Crystal & System & Functional & Remark & Incorporation energy (negative if favourable) [eV] \\
\hline
clean InP(110) & reaction Si (adatom) + In (top layer) → Si (top layer) + In (adatom) (incorporation of an adatom), 1.47 nm² cell & HSE06-D3(BJ)//r2SCAN+rVV10 & not checked against measurements & -1.22 \\
clean InN(11-20) & reaction Ge (adatom) + In (top layer) → Ge (top layer) + In (adatom) (incorporation of an adatom), 1.40 nm² cell & RPBE//r2SCAN+rVV10 & not checked against measurements & -1.44 \\
clean Si(001)-2×1, with its top layer of As & reaction Si (adatom) + As (top layer) → Si (top layer) + As (adatom) (incorporation of an adatom), 2.36 nm² cell & RPBE//r2SCAN+rVV10 & not checked against measurements & -0.06 \\
clean Ge(001)-(2×1) & reaction Si (adatom) + Ge (top layer) → Si (top layer) + Ge (adatom) (incorporation of an adatom), 2.56 nm² cell & r2SCAN+rVV10 & not checked against measurements & -0.28 \\
clean As-terminated Si(001)-(2×1) & reaction Ge (adatom) + As (top layer) → Ge (top layer) + As (adatom) (incorporation of an adatom), 2.36 nm² cell & RPBE//r2SCAN+rVV10 & not checked against measurements; includes a rearrangement of the surface & 0.53 \\
clean (110) surface of InP & reaction Be (adatom) + In (top layer) → Be (top layer) + In (adatom) (incorporation of an adatom), 1.47 nm² cell & HSE06-D3(BJ)//r2SCAN+rVV10 & not checked against measurements & -1.81 \\
clean Si(001)-(2×1) & reaction In (adatom) + Si (top layer) → In (top layer) + Si (adatom) (incorporation of an adatom), 2.36 nm² cell & RPBE//r2SCAN+rVV10 & not checked against measurements; includes a change in the dimers' buckling and spins; includes a rearrangement of the surface & 0.96 \\
clean Si(001)-2×1, strained by −1.5% in its plane & reaction S (adatom) + Si (top layer) → S (top layer) + Si (adatom) (incorporation of an adatom), 2.29 nm² cell & HSE06-D3(BJ)//r2SCAN+rVV10 & not checked against measurements & 0.62 \\
bare AlAs(110) surface & reaction Sb (adatom) + As (top layer) → Sb (top layer) + As (adatom) (incorporation of an adatom), 1.36 nm² cell & r2SCAN+rVV10 & not checked against measurements & 0.53 \\